Computed values

| formula | space group | system | theory | remark | result |
|---|---|---|---|---|---|
| Al2Ni5Ge | C2/m | point defect Si_Ge, sublattice concentration 1/4 | HSE06 hybrid DFT | - | density of states within about 0.4 eV of the Fermi level 0.339 states/eV per atom |
| Ni4TiHf2Ge4 | Immm | neutral point defect Ti_Ni, simulation box of 33 atoms | HSEsol | - | density of states within about 0.4 eV of the Fermi level 0.357 states/eV per atom |
| AgMgBa | I4/mmm | neutral point defect Vac_Ba, simulation box of 30 atoms | HSE06 hybrid DFT | - | density of states within about 0.4 eV of the Fermi level 0.617 states/eV per atom |
| AlMgB4 | P6/mmm | point defect In_Mg, sublattice concentration 1/4 | r2SCAN meta-GGA | - | density of states within about 0.4 eV of the Fermi level 0.083 states/eV per atom |
| V3SiC | Cmcm | N substituting for C, 1 in 6 | GGA-PBEsol | - | density of states within about 0.4 eV of the Fermi level 0.642 states/eV per atom |
| Hf4Zr4C4N | C2/m | - | GGA-PBEsol | doubtful: the average over energy may be far from the value at the Fermi level itself, and can even change the other way | density of states within about 0.4 eV of the Fermi level 0.365 states/eV per atom |
| AuNi4 | C2/m | - | HSE06 hybrid DFT | doubtful: the cell isn't fully relaxed | density of states within about 0.4 eV of the Fermi level 0.301 states/eV per atom; spin polarisation near the Fermi level -26.12 %; largest spin moment on one atom 0.989 μB |
| MoTi2Ba3O9 | P-3m1 | neutral point defect Vac_Ba (site 1 of 2), simulation box of 30 atoms | HSE06 hybrid DFT | - | density of states within about 0.4 eV of the Fermi level 0.219 states/eV per atom |